{"compound": "InGaZnO₄ in a low-density amorphous state at 5.53 g/cm³", "system": "Ga atom (bonded to 4 O; 3.52 Å from the defect) at an O vacancy holding one H (charge +1; as H on metal; the missing O was bonded to 3 In and 1 Ga; nearest metals Ga at 1.9 Å, In at 2.5 Å, In at 2.5 Å, In at 2.6 Å and Ga at 3.3 Å)", "method": "HSE06 on r²SCAN geometries", "remark": "such values missed their lab check; a learned potential made the glass", "C_Q(⁷¹Ga) [MHz]": -19.1}
{"compound": "a free-standing (111) film of 5 cation layers cut from monoclinic (P21/c) HfO2", "system": "with 2 × (O replaced by NH) on each face per 49 Å² cell", "method": "r²SCAN+rVV10", "remark": "not checked against measurements", "cation sublattice layer spacing L1–L2 (L1 at the surface, both faces averaged) [Å]": 2.767, "cation sublattice layer spacing L2–L3 (L1 at the surface, both faces averaged) [Å]": 2.813}
{"compound": "Rh(CH₃C(O)CHC(CH₂)O)(C₂H₄)₂* → Rh(C₂H₄)₂* + CH₃C(O)CHC(CH₂)O* on Rh(111)", "method": "r²SCAN+rVV10//rev-vdW-DF2", "remark": "the same calculation in rev-vdW-DF2 missed its lab check; the slab's lower magnetic state isn't used", "activation energy from the adsorbed reactant [eV]": 0.37}
{"compound": "clean Ru(0001) surface", "system": "dicarbonyl(cyclopentadienyl)cobalt adsorbed on a full inhibitor layer of aniline (bound by aniline → C6H6N* + ½ H2; 1.9 per nm²), less one molecule per cell,, 10 Pa gas pressure, 1.57 nm² cell", "method": "transition-state theory on rev-vdW-DF2//r²SCAN+rVV10", "remark": "not checked against measurements; with estimated vibrations", "log10 of the equilibrium site occupancy (fraction of sites) by the intact molecule at 250 °C, neglecting reactions": 0.0}
{"compound": "ordered Hf₀.₅Zr₀.₅O₂", "space_group": "P-1", "system": "point defect Si_Hf, chemically ordered alloy", "method": "G0W0 from r²SCAN + r²SCAN relaxation energies", "remark": "the host's gap may be too narrow; not converged with the cell's size; not checked against measurements", "(−2/−1) defect level above the top of the valence band [eV]": 5.09}
{"compound": "reactant complex of the gas-phase reaction Hf(CH3O)3Cp + SiF(OH)(OSiH3)2 → Hf(OSiF(OSiH3)2)(CH3O)2Cp + CH3OH", "system": "singlet; second reactant: a molecular model of a silanol beside a fluoride; surface modeled: silica", "method": "ωB97M-V//ωB97X-D3(BJ)", "remark": "not checked against measurements", "ΔH_298 with respect to the isolated reactants [kJ mol⁻¹]": -64.6}
{"compound": "NiAl", "space_group": "Pm-3m", "system": "uniaxial tension along [111] superimposed on a constant hydrostatic pressure of 8 GPa, other stress components relaxed, stress and strain relative to the hydrostatic state", "method": "r2SCAN", "interatomic distance of the most elongated Ni-Al neighbor pair at 0% strain in tension [Å]": 2.443, "interatomic distance of the most elongated Ni-Al neighbor pair at 1% strain in tension [Å]": 2.468, "interatomic distance of the most elongated Ni-Al neighbor pair at 2.5% strain in tension [Å]": 2.505, "interatomic distance of the most elongated Ni-Al neighbor pair at 5% strain in tension [Å]": 2.566, "interatomic distance of the most elongated Ni-Al neighbor pair at 7.5% strain in tension [Å]": 2.627, "interatomic distance of the most elongated Ni-Al neighbor pair at 10% strain in tension [Å]": 2.688}
{"compound": "BaTiO3", "space_group": "P4mm", "system": "tetragonal perovskite structure, in shear on (010) along [001], other stresses relaxed", "method": "RPBE", "remark": "in r2SCAN the structure is unstable, or nearly so, even before it's strained; the crystal gave way at the first strain", "Cauchy shear stress at 0.35% shear strain [GPa]": -0.98}
{"compound": "zincblende BN", "system": "point defect Feᵢ, in the q = +2 charge state", "method": "HSE06", "remark": "from a small supercell, whose images affect the defect strongly; rough, as a distortion around the defect is nearly unstable", "Fe–B stretching force constant for the 4 nearest B neighbors [eV/Å²]": 18.6, "Fe–N stretching force constant for the 3 nearest N neighbors [eV/Å²]": 19.7, "Fe–N stretching force constant for the 4th to 6th nearest N atoms [eV/Å²]": 17.9}
{"compound": "CH₂CC* → CHCC* + H* on Al/Ir-terminated IrAl(110)", "method": "harmonic transition-state theory on r²SCAN+rVV10//rev-vdW-DF2", "remark": "the same calculation in rev-vdW-DF2 missed its lab check on barriers", "log10 of the forward rate constant in s⁻¹ at 200 °C": 0.8, "log10 of the forward rate constant in s⁻¹ at 300 °C": 3.0, "log10 of the forward rate constant in s⁻¹ at 400 °C": 4.5, "log10 of the reverse reaction rate per site in s⁻¹ at unit coverages and 300 °C": 7.0}
{"compound": "4H-SiC", "system": "point defect Fe_Si, 4H polytype, charge -1, spin 5/2, on the hexagonal site of Si, about C3v symmetry, nucleus: Si with 4 C at 1.84 to 1.90 Å, 3.08 Å from the atom with the most spin, mean of 6 alike", "method": "PBEsol on HSE06 geometries", "remark": "the isotropic part lacks core polarization", "²⁹Si isotropic hf coupling (Axx + Ayy + Azz)/3 [MHz]": -5.35, "anisotropic part b of the silicon-29 hyperfine interaction (where A∥ = a + 2b) [MHz]": -0.66}
{"compound": "amorphous indium gallium zinc oxide with an atomic ratio of In:Ga:Zn = 4:1:1", "system": "O atom (bonded to 2 In and 1 Ga; 3.87 Å from the defect) at interstitial H (charge -1; as a hydroxyl; nearest metals In at 2.3 Å, Zn at 2.4 Å, In at 2.5 Å, Zn at 2.5 Å and In at 2.7 Å)", "method": "r2SCAN", "remark": "not checked against measurements; a learned potential made the glass; it may ionize in a larger cell; metals trap two of the electrons, and in HSE06 such forms are almost never as stable as charge +1; without the cell's charged background, about 0.2 eV higher per unit of positive charge; with the core hole its sign may differ", "O 1s BE shift (initial state only) vs. mean O BE of the defect-free film [eV]": -0.16, "change in the atom's initial-state O 1s binding energy on introducing the defect [eV]": -0.11}